First-principles data

zinc blende gallium arsenide in F-43m, As vacancy paired with a Te-on-As substitution, charge +2, atom: Ga with 2 As at 2.51 Å, 1 Ga at 2.83 Å and 1 Te at 2.94 Å, 1.9 Å from the defect
functional: r2SCAN meta-GGA
Bader charge of Ga (ground state): 0.38 e
change in the Bader charge of Ga (from the perfect crystal): -0.29 e

4H-SiC in P63mc, Ga on Si's site next to O on C's site, 4H polytype, charge -1, on the C site with 4 Si at 1.89 Å and the Si site with 4 C at 1.89 to 1.90 Å, atom: Ga with 3 C at 1.98 to 2.08 Å and 1 O at 2.25 Å, part of the defect
functional: r2SCAN meta-GGA
Bader charge of Ga (ground state): 1.17 e

clean (110) surface of In₀.₅Ga₀.₅As, surface Ga atom (bonded to 3 As, and to Cl of the adsorbate; 0.4 Å below the adsorbate-free surface's top heavy atom) beside reacted SiCl4 (split into Cl3Si (on As) and Cl (on Ga)), adsorbate coverage of 0.69 per nm²
functional: r²SCAN on r²SCAN+rVV10 geometries
remark: the alloy is an ordered stand-in; other products may be lower
Bader charge of Ga (ground state): 0.94 e
Bader charge of Ga (with the core hole, counting its charge): 0.92 e

ZrSi2 in Cmcm, Ga migration by the vacancy mechanism, on Si's site, paired with a vacancy of Si, axes c < a < b
functional: r2SCAN meta-GGA
Bader charge of Ga (at the transition state): -0.29 e
magnetic moment of Ga (at the transition state): 0 μB
relaxation volume (at the transition state): 0.3 Å³
shortest Ga-Si distance (at the transition state): 2.59 Å
shortest Ga-Zr distance (at the transition state): 2.84 Å

wurtzite GaN in P63mc, Sc on Ga's site, charge 0, atom: Ga with 4 N at 1.94 to 1.97 Å, 5.1 Å from the defect
functional: r2SCAN meta-GGA
Bader charge of Ga (ground state): 1.61 e
change in the Bader charge of Ga (from the perfect crystal): 0.00 e

OsAl in Pm-3m, Ga diffusion by exchange with a vacancy, on the Al sublattice, in a pair with one Al vacancy
functional: r2SCAN meta-GGA
remark: in the lowest pair an atom of Os has filled the Al vacancy and left its own site empty
Bader charge of Ga (in the lowest state): 0.54 e
magnetic moment of Ga (in the lowest state): 0 μB
relaxation volume (in the lowest state): -0.6 Å³
shortest Ga-Os distance (in the lowest state): 2.58 Å
shortest Ga-Al distance (in the lowest state): 2.94 Å

fluorinated β-Ga2O3(010), with 2.9 terminal F and 8.7 bridging F per nm², surface Ga atom (bonded to 3 F and 3 O; 1.5 Å below the adsorbate-free surface's top heavy atom) beside reacted HfCl4 (split into Cl3Hf (on F and Ga) and Cl (on Ga)), coverage 0.73 per nm²
functional: r²SCAN on r²SCAN+rVV10 geometries
remark: the surface is metastable, as it has a lower form; other products may be lower
Bader charge of Ga (ground state): 2.08 e
Bader charge of Ga (with the core hole, counting its charge): 2.52 e

substitutional Ga on the Zr site in amorphous Ni₅₀Zr₅₀, mean of the per-site values
functional: r2SCAN meta-GGA
remark: a learned potential made the glass
Bader charge of Ga: -0.36 e
Bader volume of Ga: 17.4 Å³
magnetic moment of Ga: 0 μB
distance from Ga to its nearest atom: 2.48 Å

Nb₂N (diniobium nitride) in P-31m, Ga-on-Nb substitution
functional: r2SCAN meta-GGA
Bader charge of Ga: 0.10 e
magnetic moment of Ga: 0 μB
relaxation volume: -0.3 Å³
shortest Ga-N distance: 2.27 Å
shortest Ga-Nb distance: 2.86 Å

amorphous HfO2 with 6.7 OH per nm², Ga atom (bonded to 3 Cl, and to O of the surface) of intact adsorbed GaCl3, coverage 0.84 per nm²
functional: r²SCAN on r²SCAN+rVV10 geometries
remark: one small patch, and a learned potential made the glass; a bond of the surface opens
Bader charge of Ga (ground state): 1.67 e
Bader charge of Ga (with the core hole, counting its charge): 1.99 e
adsorbate's gain of Bader electrons with the core hole (which overstates the charge transfer): 0.22

wurtzite aluminum nitride in P6₃mc, Ge-on-Al substitution paired with a Ga-on-Al substitution, charge +1, atom: Ga with 4 N at 1.93 to 1.98 Å, part of the defect
functional: r2SCAN meta-GGA
Bader charge of Ga (ground state): 1.61 e